Computed values

Formula	System	Functional	Remark	Result
amorphous phase of In-Ga-Zn-O with 5:1:3 cation stoichiometry	O atom (neighbours Ga at 1.82 Å (which has 4 O), In at 2.18 Å (6 O), In at 2.21 Å (6 O); 2.76 Å from the defect) at an O vacancy (charge 0; the missing O was bonded to 2 In and 1 Zn; nearest metals In at 1.4 Å, In at 2.1 Å, Zn at 2.2 Å, In at 3.2 Å and Zn at 3.3 Å)	LAK with a full core hole on r2SCAN geometries	such values missed their lab check; a learned potential made the glass	defect-induced shift of the same atom's O K-edge onset 0.02 eV; change in oxygen K-edge X-ray absorption centroid energy from that of the same atom without the defect -0.14 eV
MeSO3H adsorbed on W(110), with half a layer of O in threefold hollows (2×1)	coverage 0.88 per nm², reacted: split into CH4SO2 (on W) and O (on W), 1 S-O bond opened	rev-vdW-DF2	not checked against measurements; other products may be lower	reactive adsorption energy E_ads vs. gas-phase adsorbate (more negative = stronger binding) -2.88 eV
bare monoclinic HfO2(001)	etch step HBr(g) → Br (on 2 Hf) + H (on 1 O) (HBr splitting its H-Br bond, starting over Hf and O), 1.06 nm² cell	rev-vdW-DF2//r2SCAN+rVV10	not checked against measurements; other bonds change too; the surface is metastable, as it has a lower form	energy change for the same dissociation on going from isolated reactants to the most stable product identified (whose bonding need not match the equation) -2.67 eV
β-Si3N4	iron at an interstitial site (Fe_i), charge -2, spin 1, about Cs symmetry, nucleus: Si with 4 N at 1.80 to 1.82 Å and 1 Fe at 2.42 Å, 2.42 Å from the atom with the most spin	r2SCAN on HSE06 geometries	-	integrated spin magnetization in the atom's Voronoi volume -0.044 electrons
the sublimation 2 ZnCl2(s) → Zn2Cl4(g)	framework structure, space group P21/c, 12 formula units per primitive cell	rev-vdW-DF2	this method missed its lab check on differences between like compounds; probably too high, as the crystal has no thermal expansion or disorder	entropy change on sublimation at 298 K and 1 bar 215 J/(mol K)
amorphous In-Ga-Zn oxide (In:Ga:Zn = 2:1:1)	In atom (bonded to 6 O; 3.91 Å from the defect) at interstitial H (charge -1; as a hydroxyl; nearest metals Ga at 2.4 Å, Ga at 2.7 Å, In at 2.7 Å, Ga at 2.8 Å and Ga at 3.1 Å)	LAK on r2SCAN geometries	such values missed their lab check, which had only other elements; a learned potential made the glass; the structure isn't a minimum in HSE06; it may ionize in a larger cell; metals trap two of the electrons, and in HSE06 such forms are almost never as stable as charge +1	nuclear quadrupole interaction constant C_Q(¹¹⁵In) -157 MHz
oxygen–ruthenium neutral-atom pair in isolation	lowest-energy electronic solution found, head-on encounter, energy as ECM	scalar-relativistic ωB97M-V	not checked against measurements	closest-approach distance at 1 eV 1.302 angstrom; closest-approach distance at 3 eV 1.258 angstrom; closest-approach distance at 10 eV 1.157 angstrom; closest-approach distance at 30 eV 1.012 angstrom; closest-approach distance at 100 eV 0.819 angstrom; closest-approach distance at 300 eV 0.641 angstrom
near-interface oxygen vacancy in a-ZrO2/a-SiO2	1.2 Å into the amorphous ZrO2 from interface 1, total charge +2, reaction: H in the O vacancy + H on a nearby anion → the vacancy + H2	r²SCAN	one path at one site in one model; an end point may not be fully relaxed; only H's modes are counted, with one too many at the saddle; not checked against measurements	ZPE correction to Ea,fwd with ordinary hydrogen (protium) -0.070 eV; zero-point energy correction to the forward activation energy, with deuterium -0.049 eV; ZPVE correction to the reverse reaction barrier with H 0.092 eV; ZPVE correction to the reverse reaction barrier with D 0.065 eV; zero-point energy correction to the reaction energy, with hydrogen -0.162 eV; ZPE(final state) − ZPE(initial state), D isotope -0.114 eV
dissociative electron capture by SiCl2(NH2)2 in the gas phase giving SiCl2(NH2) + NH2⁻	-	B2GP-PLYP-D3(BJ)//ωB97X-D3(BJ)	not checked against measurements	0 K thermochemical limit for the reaction 4.05 eV
gaseous MnMe2	name: dimethylmanganese	CCSD(T)//ωB97X-D3(BJ)	not checked against measurements	ionization energy (adiabatic) 7.81 eV
gaseous ZrEtCl	name: chloro(ethyl)zirconium	ωB97M-V//ωB97X-D3(BJ)	not checked against measurements	anion vertical electron detachment energy (VEDE) 1.01 eV
pristine Mo(110) compared with an amorphous Si3N4 surface carrying 4.3 NH2 and 4.3 NH groups per nm²	initial uptake of Mo(CO)6 after the inhibitor CF3COOH (100 Pa; a full layer wherever it stays), under 10 Pa of precursor	transition-state theory on optB88-vdW//r2SCAN+rVV10 (no better than guessing on published processes)	r2SCAN+rVV10 missed its lab check on sticking probabilities; first steps on ideal surfaces, not a film's selectivity; one patch of a glass that a learned potential made; the limits are for a further step that takes 1 s or no time; the slab has a lower form; this approach missed its lab check on selectivity; uptake on Mo(110) is rough; uptake on Si3N4 may be too high	lower bound on log10(r_uptake on Mo(110) / r_uptake on Si3N4) at 150 °C -5.9; lower bound on log10(r_uptake on Mo(110) / r_uptake on Si3N4) at 250 °C -7.7; lower bound on log10(r_uptake on Mo(110) / r_uptake on Si3N4) at 350 °C -8.9; upper bound of log_10(r_Mo(110)/r_Si3N4), r = uptake rate, at 150 °C -1.1; upper bound of log_10(r_Mo(110)/r_Si3N4), r = uptake rate, at 250 °C -1.6; upper bound of log_10(r_Mo(110)/r_Si3N4), r = uptake rate, at 350 °C -1.9
slab model of the tetragonal ZrO2 (110) surface (P42/nmc, free-standing, 6 cation layers)	planes indexed using lattice constants 3.6, 3.6, 5.2 Å, surface oxygen replaced by NH, 2 on each face of the 26 Å² cell	one-shot HSE06 on r2SCAN+rVV10 orbitals and geometries	not checked against measurements; it may have no barrier to the lower form; sensitive to the arrangement of H; only metastable; the k-mesh can miss a band edge	ionisation energy (mean of both faces) 6.25 eV; electron affinity referenced to the mean vacuum level of the two surfaces 2.00 eV; calculated electronic band gap (counting any surface states) 4.2 eV
crystalline silicon (Fd-3m) with 2.3×10²⁰ cm⁻³ of arsenic impurities occupying 0.463% of the lattice sites	neutral dopants arranged periodically, fixed undoped r2SCAN cell, without spin-orbit interaction	TASK on r2SCAN geometries	the same calculation in HSE06 missed its lab check	calculated shift in band-gap energy when the undoped host is given as many electrons, balanced by a uniform positive background charge -0.005 eV; m*_opt (undoped host + jellium, same electron concentration) 0.294 m_0; bare plasma frequency ωp of the dopant-free host with equally many electrons in jellium 1.04 eV
rearranged configuration of a-InGaZnO4 with surface OH after HF adsorption at 3.4 molecules/nm²	removal of one surface atom as H2O(g), 1.16 nm² supercell	rev-vdW-DF2//r2SCAN+rVV10	not checked against measurements; a rebuilt layer, which a real surface needn't reach; an upper bound; one patch of a glass that a learned potential made	minimum removal energy over the sites sampled, any ligands coming from the surface 1.14 eV
Al(N(CH3)2)3F* → Al(N(CH3)2)3* + F* on the Al-terminated γ-TiAl(110) surface	-	rev-vdW-DF2	this method puts whole depositions too far uphill	reaction energy for separately adsorbed reactants and products 0.22 eV
Ir(111) surface with a 1/4 ML (2×2) oxygen overlayer in fcc hollow sites	Cl atom (in a molecule with no bond to the surface; bonded to 2 F) of intact adsorbed ClF3, adsorbed at a surface density of 0.98 × 10¹⁴ per cm²	r2SCAN ΔSCF on r2SCAN+rVV10 geometries	its lab check passed, but had no case like this; partly dissociated, with a bond stretched by over 18%; at best metastable, as a reacted form is lower; a charge-transfer final state, so the main line may lie higher	EB(Cl 2p3/2) (EF = 0, calibrated to one experimental line) 201.12 eV
gaseous GeO(OH)2	name: dihydroxooxogermanium	ωB97M-V//ωB97X-D3(BJ)	-	O 2p character of the excess-electron orbital in the relaxed anion 42 %; Ge 4s character of the excess-electron orbital in the relaxed anion 24 %; Ge 4p character of the excess-electron orbital in the relaxed anion 22 %; proportion of the additional electron's orbital in the relaxed negative ion not described by the free atoms' occupied shells 7 %; RMS orbital radius of the additional electron in the relaxed negative ion 1.9 angstrom
bond scission in CH3N* yielding CH2N* + H* on Si-terminated TiSi(210) (axes chosen so that b < c < a)	-	rev-vdW-DF2	this method missed its lab check	activation barrier relative to the adsorbed reactant 0.76 eV
gas-phase reaction Ca(C5Me5)2 → Ca(C5Me5) + C5Me5	-	ωB97M(2)//PBE0-D3(BJ)	not checked against measurements	bond dissociation energy at 298 K (as an enthalpy) 340.8 kJ mol⁻¹
reaction cyclo[C(CH3)CH2CH2CHCH]* → MeCpH* + H* on Ru(0001)	MeCpH: 1-methylcyclopentadiene	r2SCAN+rVV10//rev-vdW-DF2	not checked against measurements	reaction energy for separately adsorbed reactants and products -0.51 eV
antipolar orthorhombic (Pbca) HfO2 with Sn on 6.25% of cation sites and uncompensated O vacancies on 1.56% of O sites	zero external stress, random alloy modelled by one Hf30Sn2O63 SQS	r2SCAN+rVV10	not checked against measurements	relative energy with respect to the ferroelectric Pca2_1 phase -13.5 meV per formula unit
MoO2I2 + SiH2 → MoO2(SiH2I)I (insertion, gas phase)	-	ωB97X-D3(BJ)	a species has a lower, rearranged form; the bond is only partly broken in the product	298 K reaction entropy at 1 bar -158.1 J/(mol K); change in zero-point energy on reaction 14.9 kJ mol⁻¹
amorphous In-Ga-Zn oxide (In:Ga:Zn = 5:1:6)	O atom (of a hydroxyl; neighbours Zn at 2.10 Å (which has 4 O), In at 2.28 Å (5 O), In at 2.36 Å (6 O); H at 0.998 Å; 1.0 Å from the defect) at interstitial H (charge +1; as a hydroxyl; nearest metals Zn at 2.5 Å, In at 2.6 Å, In at 2.7 Å, In at 3.1 Å and Ga at 3.2 Å)	r2SCAN ΔSCF	a learned potential made the glass; without the cell's charged background, about 0.2 eV higher per unit of positive charge	O 1s XPS binding energy shift vs. the mean over O atoms in the defect-free film 1.15 eV